| crystal | space group | system | theory | remark | ¹⁷⁷Hf Fermi contact hyperfine interaction [MHz] | axial hyperfine constant b of hafnium-177 with A∥ = a + 2b [MHz] |
|---|---|---|---|---|---|---|
| monoclinic hafnium oxide | #14 | interstitial Fe (Feᵢ), charge +1, spin 3/2, about Ci symmetry, nucleus: Hf with 7 O at 2.04 to 2.24 Å, 3.8 Å from the atom with the most spin, mean of 2 alike | DD-PBE0 on HSE06 geometries | hardly checked against measurements for such a metal; the isotropic part lacks core polarization | 1.84 | 0.20 |